DFT results

We ran r2SCAN on a neutral Pd monovacancy (site 2 of 2) in Cu₃Pd₃Sn₂ [Pmm2] (32-atom cell) and found that its density of states within about 0.4 eV of the Fermi level is 0.348 states/eV per atom.